Formula & Symmetry & Case & Theory & Result \\
\hline
WTiCrC3 & P-6m2 & ordering with P-6m2 symmetry, 14% of pairs unlike & r2SCAN & E_form -0.09 eV atom⁻¹ \\
Rb2TeCl4Br2 & I4/mmm & - & GLLB-SC & harmonic mean of the directional hole effective masses 1.546 m₀ \\